We ran PBEsol on rescaled r2SCAN geometries on interstitial Cl in niobium diboride (NbB2) (P6/mmm) (under 1 bar each of HCl and H2, if no compound forms) (remark: not checked against measurements; the real crystal is probably full of vacancies, unlike this ideal one; the small cell strains the interstitial, raising its energy) and found that its base-10 logarithm of the solid solubility of chlorine at 100 °C in atoms per matrix atom is -167.7, its base-10 logarithm of the solid solubility of chlorine at 400 °C in atoms per matrix atom is -95.4 and its base-10 logarithm of the solid solubility of chlorine at 800 °C in atoms per matrix atom is -61.9.